Relaxed structures from a DFT study of these cases:
- bis(1-dimethylamino-2-propoxo)nickel adsorbed on amorphous Si3N4 with 4.3 NH2 and 4.3 NH per nm²
- the reaction N-H* + Ni(dmap)2 → N-Ni(dmap)* + Hdmap (Ni(dmap)2 = bis(1-dimethylamino-2-propoxo)nickel) on amorphous Si3N4 with 4.3 NH2 and 4.3 NH per nm²

They can include metastable forms and reference structures, such as a clean host or a free molecule. Learned potentials proposed many of the starting structures, and made any amorphous part.

A slab (C5H67N93NiOSi62), relaxed in r2SCAN+rVV10 with the first 78 atoms held:
229
Lattice="14.8504 0 0 -0.2059 15.6823 0 0 0 32.5" pbc="T T F"
H 13.02 4.703 6
H 5.492 12.544 6
H 11.577 2.737 6.169
H 2.224 5.796 6.18
H 4.048 10.578 6.169
H 9.546 13.637 6.18
H 4.895 0.087 6.398
H 6.408 2.757 6.418
H 12.217 7.928 6.398
H 13.73 10.598 6.418
H 0.223 4.558 6.589
H 7.545 12.399 6.589
H 4.157 3.87 6.727
H 11.479 11.711 6.727
H 0.017 7.137 6.786
H 7.34 14.978 6.786
Si 12.192 3.86 6.898
Si 4.664 11.701 6.898
H 9.923 7.277 7.009
H 2.395 15.118 7.009
H 13.265 0.943 7.178
H 5.736 8.784 7.178
N 12.342 7.451 7.282
N 4.814 15.292 7.282
H 1.965 1.413 7.474
N 8.97 2.868 7.483
N 0.587 4.529 7.536
Si 2.178 5.07 7.478
H 9.287 9.254 7.474
N 1.441 10.709 7.483
N 7.909 12.37 7.536
Si 9.501 12.911 7.478
N 3.631 4.099 7.553
H 8.647 6.42 7.608
H 5.314 6.986 7.606
N 10.953 11.94 7.553
H 1.118 14.262 7.608
H 12.636 14.827 7.606
Si 7.124 2.7 7.714
N 10.98 4.927 7.706
Si 14.446 10.541 7.714
N 3.452 12.768 7.706
N 5.484 6.014 7.828
N 12.807 13.855 7.828
Si 10.975 6.671 7.867
Si 13.918 7.426 7.882
Si 3.447 14.512 7.867
Si 6.389 15.267 7.882
N 8.33 5.551 8.019
N 0.802 13.392 8.019
N 13.073 3.293 8.276
N 5.545 11.134 8.276
N 2.119 1.667 8.433
Si 9.514 4.366 8.401
N 9.441 9.508 8.433
Si 1.986 12.207 8.401
N 6.909 1.189 8.522
Si 13.011 1.568 8.501
N 14.232 9.03 8.522
Si 5.483 9.41 8.501
Si 4.238 5.205 8.708
Si 11.56 13.046 8.708
Si 14.318 4.451 8.774
Si 6.811 5.541 8.783
N 2.79 6.118 8.84
Si 6.79 12.292 8.774
Si 14.133 13.382 8.783
N 10.112 13.959 8.84
Si 9.845 1.893 8.914
N 6.641 3.792 8.904
Si 2.317 9.734 8.914
N 13.964 11.633 8.904
N 11.346 1.037 8.985
N 3.818 8.878 8.985
N 14.023 6.166 9.137
N 6.495 14.007 9.137
N 10.729 7.092 9.543
N 3.201 14.934 9.543
Si 3.137 1.024 9.629
N 14.389 1.171 9.558
Si 0.963 2.194 9.615
N 6.857 9.007 9.559
Si 8.281 10.032 9.617
Si 10.443 8.86 9.652
N 9.863 3.392 9.787
Si 2.9 7.544 9.84
N 2.325 11.231 9.788
Si 10.223 15.388 9.836
N 9.027 0.708 9.888
N 1.495 8.552 9.885
N 4.621 1.68 10.002
Si 5.544 3.09 10.039
N 0.449 3.791 9.998
Si 12.857 10.948 10.018
N 7.769 11.627 9.986
N 11.906 9.563 10.052
Si 7.381 1.08 10.216
Si 14.7 8.921 10.219
N 4.675 4.528 10.343
N 6.408 6.384 10.313
N 12.002 12.379 10.344
N 13.737 14.237 10.303
N 2.145 1.861 10.809
Si 13.812 6.325 10.82
N 9.453 9.704 10.828
Si 6.268 14.18 10.825
Si 14.516 0.034 10.892
Si 6.976 7.87 10.892
N 6.795 2.48 11.09
Si 11.042 6.276 11.109
N 14.005 10.283 11.134
Si 3.49 14.089 11.101
N 13.692 7.928 11.232
N 6.355 0.108 11.254
N 12.517 5.324 11.278
N 4.977 13.159 11.264
Si 10.194 3.423 11.447
Si 5.718 5.364 11.508
N 3.511 7.364 11.46
Si 2.64 11.243 11.454
Si 13.051 13.221 11.5
N 10.837 15.22 11.453
Si 4.922 1.001 11.617
Si 0.712 4.332 11.624
N 0.408 5.967 11.592
N 8.424 7.294 11.591
Si 12.335 8.907 11.628
Si 8.032 12.18 11.601
N 7.712 13.81 11.59
N 0.894 15.138 11.613
N 11.716 2.663 11.829
N 9.971 5.103 11.759
N 4.173 10.497 11.837
N 2.424 12.923 11.767
N 11.094 7.709 12.135
N 3.541 15.501 12.144
N 2.313 4.317 12.245
N 9.654 12.17 12.174
N 13.691 0.747 12.26
Si 11.939 0.946 12.268
Si 2.693 2.651 12.266
N 6.155 8.578 12.265
Si 4.401 8.782 12.278
Si 9.977 10.509 12.308
N 14.482 12.569 12.331
Si 12.743 3.978 12.403
N 7.165 4.747 12.367
Si 8.521 5.773 12.412
Si 5.211 11.818 12.392
Si 0.979 13.605 12.416
N 9.094 2.665 12.516
Si 7.451 3.064 12.536
Si 3.103 5.915 12.545
H 0.53 6.463 12.468
N 1.526 10.446 12.471
Si 10.43 13.765 12.531
H 7.862 14.277 12.482
N 4.342 2.325 12.587
N 14.406 3.46 12.587
Si -0.115 10.875 12.588
N 6.878 11.298 12.565
Si 2.137 0.1 12.841
Si 9.452 7.949 12.808
N 4.755 5.656 12.897
N 11.639 10.076 12.856
N 12.087 13.539 12.882
Si 14.697 1.874 13.223
H 9.501 2.061 13.221
Si 7.152 9.718 13.223
H 1.944 9.899 13.217
N 1.621 1.688 13.318
N 8.92 9.518 13.32
H 4.8 2.581 13.455
H 11.41 9.408 13.61
H 5.087 5.177 13.722
H 12.346 12.926 13.653
N 9.417 14.327 13.792
N 11.34 0.922 13.905
N 2.155 6.456 13.859
N 8.994 6.639 13.86
N 3.798 8.754 13.909
N 1.451 14.463 13.878
N 6.756 2.486 14.023
N 12.316 4.559 13.968
N 14.118 10.314 14.044
N 4.794 12.41 13.954
H 11.383 4.927 14.089
H 3.872 12.807 14.069
H 6.863 1.495 14.211
H 2.14 7.412 14.177
H 9.527 15.256 14.168
H 14.317 9.346 14.283
H 11.606 0.081 14.408
H 11.742 1.702 14.416
H 1.57 5.819 14.373
H 4.037 7.91 14.419
H 4.2 9.53 14.426
Ni 12.413 10.899 14.479
H 9.106 13.639 14.46
H 9.566 6.271 14.606
H 2.024 14.077 14.614
H 12.587 3.977 14.749
H 5.045 11.824 14.74
N 14.056 1.798 14.834
H 7.062 2.997 14.841
N 6.504 9.672 14.829
O 10.744 11.552 14.883
H 13.9 0.847 15.147
H 6.365 8.73 15.176
H 14.4 12.798 15.425
H 14.671 2.242 15.507
H 7.106 10.154 15.487
H 12.81 13.528 15.696
H 8.45 12.14 16.072
C 13.55 12.843 16.105
H 10.698 13.19 16.14
N 12.968 11.491 16.235
C 10.602 12.083 16.16
H 0.014 10.611 16.318
C 9.229 11.743 16.726
H 9.117 10.656 16.764
C 13.951 10.622 16.905
H 13.552 9.611 16.966
C 11.71 11.514 17.029
H 13.876 13.204 17.088
H 11.471 10.472 17.262
H 9.08 12.158 17.727
H 14.145 11 17.916
H 11.867 12.062 17.968

A slab (H56N92Si62), relaxed in r2SCAN+rVV10 with the first 78 atoms held:
210
Lattice="14.8504 0 0 -0.2059 15.6823 0 0 0 32.5" pbc="T T F"
H 13.02 4.703 6
H 5.492 12.544 6
H 11.577 2.737 6.169
H 2.224 5.796 6.18
H 4.048 10.578 6.169
H 9.546 13.637 6.18
H 4.895 0.087 6.398
H 6.408 2.757 6.418
H 12.217 7.928 6.398
H 13.73 10.598 6.418
H 0.223 4.558 6.589
H 7.545 12.399 6.589
H 4.157 3.87 6.727
H 11.479 11.711 6.727
H 0.017 7.137 6.786
H 7.34 14.978 6.786
Si 12.192 3.86 6.898
Si 4.664 11.701 6.898
H 9.923 7.277 7.009
H 2.395 15.118 7.009
H 13.265 0.943 7.178
H 5.736 8.784 7.178
N 12.342 7.451 7.282
N 4.814 15.292 7.282
H 1.965 1.413 7.474
N 8.97 2.868 7.483
N 0.587 4.529 7.536
Si 2.178 5.07 7.478
H 9.287 9.254 7.474
N 1.441 10.709 7.483
N 7.909 12.37 7.536
Si 9.501 12.911 7.478
N 3.631 4.099 7.553
H 8.647 6.42 7.608
H 5.314 6.986 7.606
N 10.953 11.94 7.553
H 1.118 14.262 7.608
H 12.636 14.827 7.606
Si 7.124 2.7 7.714
N 10.98 4.927 7.706
Si 14.446 10.541 7.714
N 3.452 12.768 7.706
N 5.484 6.014 7.828
N 12.807 13.855 7.828
Si 10.975 6.671 7.867
Si 13.918 7.426 7.882
Si 3.447 14.512 7.867
Si 6.389 15.267 7.882
N 8.33 5.551 8.019
N 0.802 13.392 8.019
N 13.073 3.293 8.276
N 5.545 11.134 8.276
N 2.119 1.667 8.433
Si 9.514 4.366 8.401
N 9.441 9.508 8.433
Si 1.986 12.207 8.401
N 6.909 1.189 8.522
Si 13.011 1.568 8.501
N 14.232 9.03 8.522
Si 5.483 9.41 8.501
Si 4.238 5.205 8.708
Si 11.56 13.046 8.708
Si 14.318 4.451 8.774
Si 6.811 5.541 8.783
N 2.79 6.118 8.84
Si 6.79 12.292 8.774
Si 14.133 13.382 8.783
N 10.112 13.959 8.84
Si 9.845 1.893 8.914
N 6.641 3.792 8.904
Si 2.317 9.734 8.914
N 13.964 11.633 8.904
N 11.346 1.037 8.985
N 3.818 8.878 8.985
N 14.023 6.166 9.137
N 6.495 14.007 9.137
N 10.729 7.092 9.543
N 3.201 14.934 9.543
Si 3.162 1.045 9.631
N 14.378 1.139 9.568
Si 0.948 2.159 9.617
N 6.87 8.949 9.571
Si 10.464 8.86 9.626
Si 8.272 10.006 9.62
N 9.868 3.398 9.787
Si 2.971 7.55 9.783
N 2.352 11.22 9.779
Si 10.207 15.389 9.836
N 9.014 0.721 9.881
N 1.544 8.528 9.938
N 0.448 3.767 10.011
N 11.956 9.505 9.987
Si 12.873 10.92 10.031
N 7.759 11.61 9.994
N 4.623 1.762 10.063
Si 5.553 3.204 10.117
Si 7.376 1.163 10.235
Si -0.117 8.894 10.21
N 4.524 4.58 10.289
N 11.999 12.354 10.338
N 13.746 14.197 10.319
N 6.454 6.287 10.417
N 2.102 1.78 10.822
Si 13.832 6.306 10.839
N 9.464 9.674 10.812
Si 6.295 14.228 10.823
Si 7.075 7.797 10.945
Si 14.312 15.676 10.912
Si 11.024 6.234 11.116
N 14.123 10.284 11.077
Si 3.5 14.107 11.099
N 6.8 2.602 11.169
N 3.974 7.393 11.192
N 6.37 0.161 11.263
N 12.526 5.297 11.274
Si 4.99 5.912 11.299
N 13.725 7.919 11.258
N 5.011 13.216 11.314
Si 2.697 11.245 11.439
N 10.831 15.196 11.449
Si 10.185 3.366 11.451
Si 13.047 13.173 11.509
N 0.427 5.898 11.635
Si 12.291 8.84 11.596
Si 8.043 12.196 11.6
N 7.746 13.838 11.565
Si 4.928 1.034 11.665
Si 0.676 4.248 11.663
N 8.475 7.225 11.743
N 2.436 12.917 11.696
N 0.875 15.076 11.667
N 11.722 2.625 11.816
N 9.986 5.041 11.834
N 4.243 10.52 11.823
N 11.122 7.667 12.13
Si 4.552 8.81 12.179
Si 10.042 10.511 12.237
N 9.653 12.174 12.198
N 3.537 15.508 12.168
N 13.671 0.687 12.273
Si 11.927 0.915 12.268
Si 2.617 2.419 12.337
N 6.28 8.611 12.28
N 9.132 2.454 12.436
Si 12.725 3.94 12.402
N 2.214 4.064 12.423
Si 5.234 11.85 12.413
N 14.478 12.526 12.367
Si 0.996 13.528 12.409
H 7.923 14.321 12.441
H 0.567 6.439 12.476
N 1.591 10.48 12.498
Si -0.063 10.851 12.526
Si 10.437 13.758 12.529
N 14.375 3.378 12.604
N 11.696 10.181 12.55
N 6.907 11.342 12.598
Si 7.538 2.941 12.703
Si 8.647 5.746 12.672
N 4.283 2.232 12.756
H 4.74 3.135 12.85
N 4.744 5.456 12.926
Si 9.542 7.982 12.881
N 12.086 13.494 12.892
Si 1.916 15.647 12.917
N 7.466 4.611 13.073
Si 3.147 5.262 13.144
H 9.599 1.979 13.204
H 1.988 9.848 13.182
Si 7.234 9.761 13.241
Si 14.647 1.788 13.259
N 9.001 9.577 13.328
N 1.558 1.523 13.387
H 6.57 4.987 13.393
H 12.119 10.398 13.446
H 12.414 13.021 13.722
N 3.832 8.566 13.751
N 9.461 14.295 13.827
N 11.333 0.894 13.902
N 4.633 12.37 13.948
N 1.519 14.289 13.904
H 6.77 1.088 13.96
N 12.322 4.533 13.967
N 9.195 6.727 14.006
N 14.111 10.238 14.006
N 6.969 2.073 14.07
H 11.413 4.955 14.093
H 4.248 7.723 14.145
H 4.62 13.37 14.096
H 14.189 9.241 14.166
H 9.478 15.238 14.183
N 2.237 6.068 14.292
H 11.571 0.055 14.417
H 11.721 1.675 14.42
H 4.108 9.327 14.367
H 8.966 13.631 14.399
H 2.191 13.818 14.495
H 1.323 5.737 14.56
H 2.438 7.024 14.554
H 6.259 2.489 14.653
H 12.566 3.941 14.75
H 9.745 6.43 14.796
N 6.529 9.697 14.822
H 14.437 10.72 14.834
H 5.015 11.896 14.756
N 14.004 1.761 14.867
H 13.836 0.825 15.218
H 6.443 8.755 15.185
H 14.62 2.222 15.526
H 7.041 10.24 15.508

A slab (C10H80N94NiO2Si62), relaxed in r2SCAN+rVV10 with the first 78 atoms held:
249
Lattice="14.8504 0 0 -0.2059 15.6823 0 0 0 32.5" pbc="T T F"
H 13.02 4.703 6
H 5.492 12.544 6
H 11.577 2.737 6.169
H 2.224 5.796 6.18
H 4.048 10.578 6.169
H 9.546 13.637 6.18
H 4.895 0.087 6.398
H 6.408 2.757 6.418
H 12.217 7.928 6.398
H 13.73 10.598 6.418
H 0.223 4.558 6.589
H 7.545 12.399 6.589
H 4.157 3.87 6.727
H 11.479 11.711 6.727
H 0.017 7.137 6.786
H 7.34 14.978 6.786
Si 12.192 3.86 6.898
Si 4.664 11.701 6.898
H 9.923 7.277 7.009
H 2.395 15.118 7.009
H 13.265 0.943 7.178
H 5.736 8.784 7.178
N 12.342 7.451 7.282
N 4.814 15.292 7.282
H 1.965 1.413 7.474
N 8.97 2.868 7.483
N 0.587 4.529 7.536
Si 2.178 5.07 7.478
H 9.287 9.254 7.474
N 1.441 10.709 7.483
N 7.909 12.37 7.536
Si 9.501 12.911 7.478
N 3.631 4.099 7.553
H 8.647 6.42 7.608
H 5.314 6.986 7.606
N 10.953 11.94 7.553
H 1.118 14.262 7.608
H 12.636 14.827 7.606
Si 7.124 2.7 7.714
N 10.98 4.927 7.706
Si 14.446 10.541 7.714
N 3.452 12.768 7.706
N 5.484 6.014 7.828
N 12.807 13.855 7.828
Si 10.975 6.671 7.867
Si 13.918 7.426 7.882
Si 3.447 14.512 7.867
Si 6.389 15.267 7.882
N 8.33 5.551 8.019
N 0.802 13.392 8.019
N 13.073 3.293 8.275
N 5.545 11.134 8.275
N 2.119 1.667 8.433
Si 9.514 4.366 8.401
N 9.441 9.508 8.433
Si 1.986 12.207 8.401
N 6.909 1.189 8.522
Si 13.011 1.568 8.501
N 14.232 9.03 8.522
Si 5.483 9.41 8.501
Si 4.238 5.205 8.708
Si 11.56 13.046 8.708
Si 14.318 4.451 8.774
Si 6.811 5.541 8.783
N 2.79 6.118 8.839
Si 6.79 12.292 8.774
Si 14.133 13.382 8.783
N 10.112 13.959 8.839
Si 9.845 1.893 8.914
N 6.641 3.792 8.904
Si 2.317 9.734 8.914
N 13.964 11.633 8.904
N 11.346 1.037 8.985
N 3.818 8.878 8.985
N 14.023 6.166 9.137
N 6.495 14.007 9.137
N 10.729 7.092 9.543
N 3.201 14.934 9.543
Si 3.159 1.046 9.632
N 14.382 1.147 9.567
Si 0.951 2.175 9.617
Si 10.463 8.858 9.624
N 6.87 8.951 9.571
Si 8.272 10.006 9.619
N 9.867 3.399 9.783
Si 2.973 7.552 9.785
N 2.341 11.226 9.78
Si 10.206 15.389 9.834
N 9.013 0.719 9.879
N 1.545 8.526 9.943
N 4.621 1.762 10.036
N 0.46 3.784 10.022
N 11.953 9.507 9.996
Si 12.881 10.915 10.038
N 7.759 11.61 9.997
Si 5.543 3.206 10.112
Si 7.375 1.163 10.24
Si 14.729 8.885 10.21
N 4.512 4.584 10.289
N 12.006 12.352 10.341
N 13.752 14.197 10.318
N 6.439 6.3 10.404
N 2.103 1.801 10.822
Si 13.793 6.293 10.829
N 9.46 9.668 10.811
Si 6.305 14.222 10.82
Si 7.089 7.794 10.945
Si 14.317 15.679 10.904
Si 10.986 6.218 11.12
N 14.153 10.287 11.066
Si 3.52 14.117 11.104
N 6.742 2.574 11.199
N 3.976 7.408 11.208
N 13.708 7.914 11.249
N 6.374 0.15 11.256
N 12.493 5.284 11.259
Si 4.976 5.932 11.268
N 5.021 13.21 11.301
Si 2.713 11.251 11.427
N 10.831 15.183 11.445
Si 10.169 3.368 11.452
Si 13.055 13.172 11.507
Si 4.951 1.058 11.642
Si 12.271 8.817 11.598
Si 8.056 12.192 11.6
N 7.76 13.835 11.566
N 0.889 15.074 11.647
Si 0.692 4.254 11.697
N 0.35 5.888 11.685
N 8.466 7.2 11.749
N 2.47 12.919 11.74
N 11.713 2.604 11.791
N 9.958 5.037 11.841
N 4.264 10.533 11.773
N 11.11 7.649 12.137
Si 4.583 8.837 12.164
Si 10.049 10.491 12.237
N 9.664 12.158 12.197
N 3.549 15.529 12.156
N 13.672 0.677 12.266
Si 11.927 0.905 12.251
Si 2.611 2.46 12.333
N 6.3 8.619 12.281
N 9.111 2.444 12.406
Si 12.712 3.916 12.372
Si 5.261 11.852 12.401
N 14.493 12.525 12.369
Si 1.004 13.536 12.411
H 7.908 14.324 12.441
N 2.225 4.099 12.499
N 11.709 10.172 12.548
N 1.617 10.486 12.503
Si -0.044 10.847 12.518
Si 10.447 13.741 12.527
N 14.364 3.365 12.607
H 0.275 6.296 12.608
N 6.923 11.342 12.611
N 4.28 2.258 12.714
Si 7.526 3.004 12.709
Si 8.564 5.692 12.7
H 4.764 3.146 12.78
H 1.942 6.856 12.758
N 4.775 5.422 12.904
Si 9.529 7.94 12.89
N 12.097 13.49 12.892
Si 1.928 15.671 12.886
H 9.564 1.873 13.112
N 7.381 4.615 13.097
H 5.708 5.053 13.24
Si 7.261 9.757 13.246
H 2.014 9.863 13.195
Si 14.649 1.775 13.265
N 9.019 9.555 13.33
N 1.566 1.533 13.378
Si 3.181 5.157 13.482
H 12.111 10.354 13.461
N 2.204 6.541 13.691
H 12.421 13.014 13.721
N 3.947 8.732 13.796
N 11.325 0.882 13.888
H 6.88 1.041 13.886
N 12.229 4.5 13.928
N 1.503 14.33 13.898
N 9.507 14.253 13.864
N 6.894 2.045 14.03
H 11.3 4.9 13.958
N 9.169 6.703 14.02
N 14.139 10.215 13.997
N 4.79 12.374 13.975
H 2.683 7.358 14.067
H 14.262 9.22 14.148
H 3.847 12.719 14.085
H 9.447 15.211 14.17
H 4.424 7.977 14.283
H 4.223 9.576 14.291
H 8.879 13.614 14.321
H 11.554 0.041 14.406
H 11.691 1.669 14.411
H 2.115 13.911 14.583
H 12.361 3.856 14.698
H 0.332 5.657 14.698
H 5.06 11.777 14.745
H 4.095 1.766 14.805
H 5.337 3.759 14.78
H 9.74 6.393 14.79
H 14.453 10.703 14.826
N 14.049 1.678 14.885
H 7.394 2.233 14.89
N 6.604 9.698 14.857
H 5.731 6.186 15.028
H 13.7 0.754 15.111
O 3.431 4.557 15.098
H 6.583 8.753 15.225
H 14.334 4.253 15.359
H 7.17 10.245 15.498
H 14.769 1.905 15.574
C 4.807 4.302 15.563
C 14.713 5.243 15.585
H 2.94 0.769 15.722
C 3.846 1.371 15.787
C 5.524 5.589 15.914
H 13.887 5.888 15.904
H 1.94 6.811 15.919
H 4.68 0.754 16.144
Ni 2.15 3.715 16.352
H 6.491 5.352 16.365
H 4.931 6.163 16.632
N 3.599 2.463 16.749
N 0.885 5.155 16.651
C 4.718 3.426 16.799
H 5.67 2.893 16.926
C 1.516 6.47 16.856
O 0.995 2.645 17.222
H 13.848 3.172 17.16
H 0.76 7.188 17.194
H 2.292 6.384 17.617
H 4.556 4.05 17.682
C 14.734 3.278 17.809
C 0.244 4.737 17.931
H 2.616 1.165 18.073
C 3.445 1.865 18.09
H 14.241 5.395 18.141
H 4.375 1.349 18.359
H 0.99 4.856 18.723
H 3.227 2.642 18.82
H 14.222 1.581 19.02
C 14.419 2.645 19.153
H 13.538 3.102 19.611
H 0.418 2.755 19.833
